When a hydrogen interstitial next to aluminum-site silicon in rhombohedral perovskite AlLaO3 (in its lowest form at each charge) is calculated with HSE (remark: rough, as the host's stress is far from linear; it may have changed its form; not checked against measurements), the ΔE_form (+1% strain, uniaxial stress ∥ [100], q = 0, most stable orientation) is -185 meV.